Calculated properties

CuBiS2 (P3m1, No. 156) / GGA-PBEsol / formation energy from the elements: -0.1 eV/atom; vs lab value: CuBiS2 (Pnma): formation enthalpy -138.2 kJ/mol (298 K, EMF)
CsCd4As3 (R-3m) / GGA-PBEsol / formation energy from the elements: -0.2 eV/atom